HfZrO4 (Pc), Sr on Hf's site next to Y on Hf's site, polar orthorhombic phase, Hf and Zr in alternate (001) planes, charge 0, spin 1/2, about C1 symmetry, nucleus: O with 2 Zr at 2.07 to 2.26 Å, 1 Hf at 2.15 Å and 1 O at 2.30 Å, 2.3 Å from the atom with the most spin; r2SCAN on HSE06 geometries (remark: a lower, rearranged state exists; in a test radical the isotropic part was over 25% off the all-electron value); isotropic hyperfine interaction with the oxygen-17 nucleus: -54.4 MHz; uniaxial hyperfine constant b of the oxygen-17 nucleus (A∥ = a + 2b): -44.8 MHz
C-type O₃Y₂, substitutional bismuth on the yttrium site (BiY), charge -3, spin 1/2, on the Y site with 6 O at a mean 2.28 Å, about C1 symmetry, nucleus: O with 3 Y at 2.13 to 2.25 Å, 2.85 Å from the atom with the most spin; hybrid DFT (HSE06) (remark: this charge is never the stable one); isotropic hyperfine interaction with the oxygen-17 nucleus: -48.5 MHz; uniaxial hyperfine constant b of the oxygen-17 nucleus (A∥ = a + 2b): -10.2 MHz; ¹⁷O quadrupole coupling constant: -1.28 MHz; asymmetry parameter η: 0.63; Voronoi atomic spin population ρ: 0.083 electrons; local s-channel spin population (PAW-sphere projection): 0.006 electrons
HfSiO4 (I41/amd), Co on Hf's site, charge -2, spin 3/2, about Cs symmetry, nucleus: O with 1 Si at 1.61 Å, 1 Co at 2.15 Å and 1 Hf at 2.16 Å, 2.15 Å from the atom with the most spin, mean of 2 alike; r2SCAN on HSE06 geometries (remark: in a test radical the isotropic part was over 25% off the all-electron value); isotropic hyperfine interaction with the oxygen-17 nucleus: -14.7 MHz; uniaxial hyperfine constant b of the oxygen-17 nucleus (A∥ = a + 2b): -2.08 MHz
m-O₂Zr, substitutional niobium on the zirconium site neighboring substitutional hafnium on the zirconium site (NbZr–HfZr), charge -1, spin 1, about C1 symmetry, nucleus: O with 3 Zr at 2.14 to 2.22 Å and 1 Nb at 2.27 Å, 2.27 Å from the atom with the most spin; hybrid DFT (HSE06); isotropic hyperfine interaction with the oxygen-17 nucleus: 1.72 MHz; uniaxial hyperfine constant b of the oxygen-17 nucleus (A∥ = a + 2b): 1.03 MHz; ¹⁷O quadrupole coupling constant: -1.15 MHz; asymmetry parameter η: 0.44; Voronoi atomic spin population ρ: 0.045 electrons; local s-channel spin population (PAW-sphere projection): -0.001 electrons
monoclinic Ga₂O₃, substitutional zinc on the gallium site neighboring substitutional silicon on the gallium site (ZnGa–SiGa), charge +1, spin 1/2, on the Ga site with 4 O at a mean 1.84 Å and the Ga site with 4 O at a mean 1.84 Å, about C1 symmetry, nucleus: O with 2 Ga at 1.91 to 2.03 Å and 1 Zn at 2.02 Å, with the most spin; DD-PBE0 on HSE06 geometries; isotropic hyperfine interaction with the oxygen-17 nucleus: -70.8 MHz; uniaxial hyperfine constant b of the oxygen-17 nucleus (A∥ = a + 2b): -115 MHz; ¹⁷O quadrupole coupling constant: -10.1 MHz; Voronoi atomic spin population ρ: 0.738 electrons
rutile (O₂Ti), oxygen vacancy neighboring substitutional gallium on the titanium site (VO–GaTi), charge +2, spin 1/2, about C1 symmetry, nucleus: O with 2 Ti at 1.90 to 2.01 Å and 1 Ga at 1.95 Å, 2.68 Å from the atom with the most spin; DD-PBE0 on HSE06 geometries; isotropic hyperfine interaction with the oxygen-17 nucleus: -2.86 MHz; uniaxial hyperfine constant b of the oxygen-17 nucleus (A∥ = a + 2b): -4.33 MHz; ¹⁷O quadrupole coupling constant: -3.15 MHz; Voronoi atomic spin population ρ: 0.022 electrons
α-Al2O3 (R-3c), Hf on Al's site next to Zn on Al's site, charge -1, spin 1/2, about C1 symmetry, nucleus: O with 3 Al at 1.81 to 1.94 Å and 1 Hf at 2.08 Å, 2.08 Å from the atom with the most spin; hybrid DFT (HSE06); isotropic hyperfine interaction with the oxygen-17 nucleus: 3.10 MHz; uniaxial hyperfine constant b of the oxygen-17 nucleus (A∥ = a + 2b): -6.12 MHz; ¹⁷O quadrupole coupling constant: 2.13 MHz; asymmetry parameter η: 0.34; Voronoi atomic spin population ρ: 0.072 electrons; p-orbital spin population in the atom's PAW sphere: 0.013 electrons
m-HfO₂, substitutional nitrogen on the oxygen site neighboring substitutional lanthanum on the hafnium site (NO–LaHf), charge -1, spin 1/2, on the O site with 4 Hf at a mean 2.20 Å, about C1 symmetry, nucleus: O with 3 Hf at 2.05 to 2.15 Å, 2.79 Å from the atom with the most spin; PBEsol on HSE06 geometries (remark: this charge is never the stable one); isotropic hyperfine interaction with the oxygen-17 nucleus: -6.72 MHz; uniaxial hyperfine constant b of the oxygen-17 nucleus (A∥ = a + 2b): -6.95 MHz; ¹⁷O quadrupole coupling constant: -0.52 MHz; Voronoi atomic spin population ρ: 0.044 electrons